| compound | symmetry | system | method | remark | result |
|---|---|---|---|---|---|
| monoclinic HfO2 | P21/c | interstitial N, charge +3, atom: Hf with 7 O at 1.99 to 2.30 Å and 1 N at 2.67 Å, 2.7 Å from the defect | r2SCAN ΔSCF | such values missed their lab check, which had only other elements; the frozen core may make Hf's shifts 10 to 20% too large | core-level Hf 4f binding-energy shift (relative to the perfect crystal) 1.01 eV; initial-state part of the Hf 4f shift (relative to the perfect crystal) 1.03 eV; final-state (screening) part of the Hf 4f shift (relative to the perfect crystal) -0.02 eV |
| monoclinic HfO2(001) on amorphous SiO2 | - | Hf atom (bonded to 6 O at 2.10 to 2.52 Å and 1 Hf at 3.81 Å; 1.9 Å from the defect's centre; 1.4 Å into the monoclinic HfO2 from the interface) at an O vacancy (charge -1; spin moment 1 μB; 1.5 Å into the monoclinic HfO2 from the interface) in a stack | PBEsol ΔSCF on HSE06 geometries | atoms' shifts narrowly missed their lab check; one small model of the interface; the mean of any spin-split line; the frozen core made Hf's shifts 21% too large in test molecules | core-level Hf 4f binding-energy shift (relative to the same atom without the defect) -1.68 eV |
| HfZrO4 | Pc | F on O's site next to Mg on Hf's site, polar orthorhombic phase, Hf and Zr in alternate (001) planes, charge -1, on the O site with 2 Hf at 2.04 to 2.13 Å and 1 Zr at 2.17 Å, atom: Hf with 6 O at 2.02 to 2.23 Å and 1 F at 2.25 Å, 2.3 Å from the defect | r2SCAN ΔSCF | such values missed their lab check, which had only other elements; the frozen core may make Hf's shifts 10 to 20% too large | core-level Hf 4f binding-energy shift (relative to the perfect crystal) 0.09 eV; initial-state part of the Hf 4f shift (relative to the perfect crystal) 0.06 eV; final-state (screening) part of the Hf 4f shift (relative to the perfect crystal) 0.03 eV |
| TiN(001)/a-HfO<sub>2</sub>/TiN(001) MIM structure with 5.2 added oxygen atoms per nm² | - | Hf atom (bonded to 7 O at 2.07 to 2.48 Å and 1 Cl at 2.76 Å; bonded to the added Cl; 3.4 Å into the amorphous HfO2 from the electrode's outer plane) at Cl on O's site (2.3 Å into the amorphous HfO2 from the electrode's outer plane) in a stack | PBEsol ΔSCF on r2SCAN geometries | atoms' shifts narrowly missed their lab check; one small model of the interface; the stack has a lower, rebuilt form; the frozen core made Hf's shifts 21% too large in test molecules | core-level Hf 4f binding-energy shift (relative to the same atom without the defect) -0.05 eV; initial-state part of the Hf 4f shift (relative to the same atom without the defect) 0.00 eV; final-state (screening) part of the Hf 4f shift (relative to the same atom without the defect) -0.05 eV |
| amorphous Al<sub>2</sub>O<sub>3</sub> capped with amorphous HfO<sub>2</sub> | - | Hf atom (bonded to 7 O at 1.97 to 2.50 Å; 3.4 Å from the defect's centre; 1.0 Å into the amorphous HfO2 from the interface) at interstitial H (charge +1; 1.9 Å into the amorphous Al2O3 from the interface) in a stack | HSE06 ΔSCF | atoms' shifts narrowly missed their lab check; one small model of the interface; the frozen core made Hf's shifts 21% too large in test molecules | core-level Hf 4f binding-energy shift (relative to the mean line inside the amorphous HfO2 without the defect) 0.66 eV |
| layer of (100)-oriented o-Hf<sub>0.5</sub>Zr<sub>0.5</sub>O<sub>2</sub> with an amorphous SiO<sub>2</sub> underlayer | - | Hf atom (bonded to 6 O at 2.05 to 2.10 Å; 2.3 Å from the defect's centre; 4.2 Å into the orthorhombic Hf0.5Zr0.5O2 from the interface) at an O vacancy (charge +2; 3.0 Å into the orthorhombic Hf0.5Zr0.5O2 from the interface) in a stack | PBEsol ΔSCF on HSE06 geometries | atoms' shifts narrowly missed their lab check; one small model of the interface; the alloy is an ordered stand-in; the frozen core made Hf's shifts 21% too large in test molecules | core-level Hf 4f binding-energy shift (relative to the same atom without the defect) 0.40 eV; initial-state part of the Hf 4f shift (relative to the same atom without the defect) 0.41 eV; final-state (screening) part of the Hf 4f shift (relative to the same atom without the defect) -0.01 eV |